First-principles data

Compound	Symmetry	System	Functional	Remark	Result
amorphous phase of In-Ga-Zn-O with 1:4:1 cation stoichiometry	-	Ga atom (bonded to 5 O at 1.83 to 2.18 Å), defect-free, quenched sample 1	r2SCAN with semicore states	such values missed their lab check; a learned potential made the glass	quadrupole coupling C_Q of ⁷¹Ga -26.2 MHz
GaAs	F-43m	in biaxial tension in (110), equal strains in the plane, free along its normal	r2SCAN	-	stiffness of the softest long-wavelength acoustic wave (at 14% biaxial strain) 12.0 GPa
amorphous HfO2 with 6.7 OH per nm²	-	reaction Hf(NMe2)4 → HfC8H24N4(H)* (in which the surface's O-H bond parts, with what it took from the surface in brackets; Hf(NMe2)4 = tetrakis(dimethylamido)hafnium) at a full inhibitor layer of benzenethiol (bound by PhSH + OH* → C6H5S* + H2O; 4.2 per nm²), 1.19 nm² cell	ωB97M-V//r2SCAN+rVV10	not checked against measurements; an unconfirmed saddle; one patch of a glass that a learned potential made; other bonds change too	transition-state energy (relative to the separated reactants) 1.48 eV; activation barrier (from the adsorbed state) 2.31 eV; shift of the transition-state energy by the inhibitor (inhibited less uninhibited surface, each at its best site) 4.12 eV
the gas-phase reaction P(NH2)3 → P(NH2)2 + NH2	-	-	r2SCAN-D4//PBE0-D3(BJ)	not checked against measurements	bond dissociation enthalpy at 298 K 322.4 kJ/mol